When InGa2Bi3 [I-4m2] (+3% biaxial strain in the (001) plane, other dimensions held) is calculated with PET-OMAD-S (machine-learned potential), the strain energy per atom is 14.45 meV per atom and the direction-averaged in-plane stress σip (positive for tension) is 2.143 GPa.
When tetragonal YSiGeNbO8 [I-4m2, No. 119] is calculated with MACE-MPA-0 (machine-learned potential), the c44 is 76.48 GPa, the Poisson's ratio (Voigt–Reuss–Hill average) is 0.329, the vL (polycrystal) is 7.823 km/s, the transverse elastic wave velocity in the polycrystal is 3.948 km/s and the Debye temperature from elastic constants is 576.4 K.
We ran PBE+D3(BJ) on Al2SeS [P-6m2] and found that its calculated density is 3.000 g/cm^3, its mean NN distance is 2.381 Å, its lattice parameter a is 3.634 Å, its lattice constant c is 15.97 Å and its ⟨dNN⟩ (Al site, 4-fold coordination) is 2.428 Å.
We ran rev-vdW-DF2 on trigonal MoReTe4 [P-3m1, No. 164] and found that its calculated density is 8.603 g/cm^3, its mean NN distance is 2.718 Å, its lattice parameter a is 3.586 Å, its lattice constant c is 27.47 Å and its ⟨dNN⟩ (Te site, 3-fold coordination) is 2.719 Å.